Simulation summary

orthorhombic Ge4 Hf1 Nb4 Ti2 Zr1 (space group Amm2, orthorhombic), -1% strain applied along the [100] axis | PBEsol | volume per atom: 17 Å3/atom
MnIr3Al2 (space group P-3m1) | PET-OMat-S (machine-learned potential) | shear modulus (VRH average): 108.7 GPa | E_Hill: 280.2 GPa | single-crystal elastic constant C11: 379.6 GPa | single-crystal elastic constant C12: 153.1 GPa | single-crystal elastic constant C13: 132.5 GPa | single-crystal elastic constant C33: 401.6 GPa